Simulation summary

- KTiS2 (R-3m): r2SCAN magnitude of e²qQ/h at the Ti site 3.50 MHz, highest Ti NQR frequency 0.750 MHz, zz component of the S electric-field-gradient tensor in its principal axis system -0.97 ×10²¹ V/m², S-site field-gradient asymmetry parameter 0.00, magnitude of e²qQ/h at the S site 1.62 MHz, highest S NQR frequency 0.811 MHz
- Ti2Ni2In (P42/mnm): r2SCAN modulus of rigidity (G) 63.6 GPa, elastic modulus 167 GPa, ν 0.31, ρ 7.40 g/cm^3, hydrostatic bulk modulus 150 GPa, A_U 0.07
- K2NiTiS4 (C2/c): r2SCAN+rVV10 magnetization M 0.0 μB/atom
- CaRh2PdB (P4/mmm, no. 123): r2SCAN bulk elastic modulus 157 GPa
- zincblende zinc monosulfide: r2SCAN conduction-band density-of-states effective mass 0.20 m_0, 300 K effective density of conduction-band states N_C 2.2e+18 cm^-3, energy offset of the second conduction band from the first 4.00 eV, valence-band hole effective mass 0.76 m_0, hole DOS effective mass 2.2 m_0, effective valence band density of states (300 K) 8.3e+19 cm^-3 [expt.: hole mass = 0.59 m_e (zincblende, 300 K)]
- SrInSi (P63/mmc, no. 194): r2SCAN In 5s orbital occupancy per atom 1.2, E_F-referenced center of mass of the occupied In 5s partial DOS -6.39 eV, In 5p orbital occupancy per atom 2.4, E_F-referenced center of mass of the occupied In 5p partial DOS -3.07 eV, Si 3p orbital occupancy per atom 3.4, E_F-referenced center of mass of the occupied Si 3p partial DOS -2.64 eV
- MgCoGa (Pmmm, no. 47): r2SCAN plasmonic FOM (−Re ε/Im ε) at 633 nm 0.19, percentage of solar radiation absorbed by an opaque slab 43 %, visible light transmittance of a 10 nm film 28 %, width of the photon-energy range with hyperbolic dispersion 0.00 eV, average imaginary part of the interband relative permittivity (800–2500 nm) 36
- K3Ag3Ta2S8 (C2/c, no. 15): r2SCAN+rVV10 electron effective mass along [010] 3.1 m_0, m_e*[001] 3.6 m_0, electron effective mass perpendicular to the bc plane 5.7 m_0
- SrCuMnS3 (P21/m, no. 11): r2SCAN+SOC magnetocrystalline anisotropy K 0.31 MJ/m³, magnetocrystalline anisotropy energy 0.22 meV per magnetic atom, magnetic anisotropy field H_K 1.9 T, magnetic hardness parameter κ 1.54, theoretical (BH)_max 33 kJ/m³, total spin magnetisation (μ₀M_spin) 0.41 T
- ScTiCu4Al2 (I41/amd): r2SCAN single-crystal elastic constant C11 183 GPa, single-crystal elastic constant C12 108 GPa, single-crystal elastic constant C13 110 GPa, single-crystal elastic constant C33 179 GPa, single-crystal elastic constant C44 96.2 GPa, single-crystal elastic constant C66 97.4 GPa
- Hf2Pd2GaSb (I-42d, no. 122): r2SCAN ab-plane effective electron mass 0.47 m_0, m_e*[001] 1.2 m_0
- RbLaNb6Cl18 (R3, no. 146): r2SCAN+rVV10 E_form -1.9 eV/atom
- LiEuYSe3 (C2/m, no. 12): r2SCAN Li–Se nearest-neighbor distance 2.59 Å, Y–Se nearest-neighbor distance 2.83 Å, Eu–Se nearest-neighbor distance 3.07 Å
- ZrVZn4 (F-43m): r2SCAN volume-normalised absorption cross-section of a small spherical particle in water over 400–700 nm 12 μm²/μm³, volume-normalised absorption cross-section of a small spherical particle in water over 700–1350 nm 3.3 μm²/μm³
- BaCrF4 (I4/mcm, no. 140): r2SCAN+U magnetization M 0.7 μB/atom
- ZrAu9 (C2/m, no. 12): r2SCAN single-crystal elastic constant C11 186 GPa, single-crystal elastic constant C12 147 GPa, single-crystal elastic constant C13 126 GPa, single-crystal elastic constant C22 181 GPa, single-crystal elastic constant C23 137 GPa, single-crystal elastic constant C33 195 GPa
- CaZnSn (Pnma): r2SCAN CIE 1976 lightness 80, CIELAB a* -2, color parameter b* -1, chroma (C*_ab) 3
- Ni12GeSi3 (P4/mmm, no. 123): r2SCAN plasma energy ħω_p 1.90 eV, root-mean-square Fermi velocity 1.60 ×10⁵ m/s, ρ_0λ product 25.3 ×10⁻¹⁶ Ω m², smallest principal plasma frequency 1.81 eV, largest intraband plasma frequency 1.94 eV, ρλ product along the best axis 23.8 ×10⁻¹⁶ Ω m²
- Li10AuN3 (P-6m2): r2SCAN zz component of the N electric-field-gradient tensor in its principal axis system -1.41 ×10²¹ V/m², N-site field-gradient asymmetry parameter 0.39, magnitude of e²qQ/h at the N site 0.695 MHz, highest N NQR frequency 0.590 MHz
- Mg4CdIn3 (P4/mmm, no. 123): r2SCAN worst-axis resistivity scaling figure of merit ρ_0 × λ 10.3 ×10⁻¹⁶ Ω m²
- CuRuBr6 (C2/m, no. 12): r2SCAN+rVV10 shifted to the HSE06 gap refractive index n for 589 nm light polarised at 4° to the c axis 2.16, index of refraction for b-polarized light (589 nm) 2.41, 589 nm index of refraction with vibration direction approximately normal to (100) 2.61
- MnSc2S4 (C2/m, no. 12): r2SCAN m_h* along b 1.7 m_0, m_h at 7° to [001] 1.8 m_0, m_h* (7° from a*) 2.2 m_0
- Co2InGa (P4/mmm, no. 123): r2SCAN CIE 1976 lightness 74, CIELAB a* 2, color parameter b* 2, chroma (C*_ab) 3
- Sr8Mg2Ga (C2/m, no. 12): r2SCAN (remark: metallic, and in good metals electrons carry most of the heat) K/G 1.84, longitudinal acoustic velocity 3.15 km s⁻¹, v_t 1.77 km s⁻¹, Debye velocity 1.97 km s⁻¹, θ_D 166 K, minimum phonon thermal conductivity 0.30 W m⁻¹ K⁻¹
- Nd2Cu2Cd (Cmmm, no. 65): r2SCAN single-crystal elastic constant C44 17.5 GPa, single-crystal elastic constant C55 25.0 GPa, single-crystal elastic constant C66 29.8 GPa
- ScFe3C (Pm-3m, no. 221): r2SCAN CIE 1976 lightness 72, CIELAB a* 0.00, color parameter b* 4, chroma (C*_ab) 4
- AlCrSbO6 (P42nm, no. 102): r2SCAN+U single-crystal elastic constant C11 319 GPa, single-crystal elastic constant C12 193 GPa, single-crystal elastic constant C13 156 GPa, single-crystal elastic constant C33 483 GPa, single-crystal elastic constant C44 86.8 GPa, single-crystal elastic constant C66 235 GPa
- MnTeSe (P3m1): r2SCAN+rVV10 (remark: metallic, and in good metals electrons carry most of the heat) K/G 2.38, longitudinal acoustic velocity 3.12 km s⁻¹, v_t 1.62 km s⁻¹, Debye velocity 1.81 km s⁻¹, θ_D 188 K, minimum phonon thermal conductivity 0.43 W m⁻¹ K⁻¹
- Sc4CoIr (C2/c, no. 15): r2SCAN D(E_F) with spin-orbit interaction 0.63 per eV per atom, cohesive energy per atom with spin-orbit coupling (SOC) 4.99 eV/atom
- CaYCu4 (Imm2): r2SCAN Y 4d orbital occupancy per atom 2.3, E_F-referenced center of mass of the occupied Y 4d partial DOS -2.37 eV, Cu 3d orbital occupancy per atom 9.8, E_F-referenced center of mass of the occupied Cu 3d partial DOS -3.14 eV
- KCaP (P4/nmm, no. 129): r2SCAN+rVV10 shifted to the HSE06 gap refractive index at 589 nm (E ⊥ c) 2.56, n_c(589 nm) 2.52
- UTiNb2O10 (Fddd, no. 70): r2SCAN shifted to the HSE06 gap long-wavelength refractive index 2.10, ion-clamped dielectric constant 4.42, refractive index n (λ = 589 nm) 2.16, long-wavelength Δn 0.021, refractive-index anisotropy at 589 nm 0.022, V_d 27